We ran HSE06 ΔSCF on r²SCAN geometries on amorphous indium zinc oxide with an atomic In:Zn ratio of 1:1 (defect-free) (remark: such values missed their lab check; a learned potential made the glass) and found that its change in the mean binding-energy difference O 1s less Zn 2p (relative to crystalline ZnO, highest of 7 quenched samples) is -0.41 eV and its scatter (1σ) of the change in the mean binding-energy difference O 1s less Zn 2p (over 7 quenched samples) is 0.06 eV.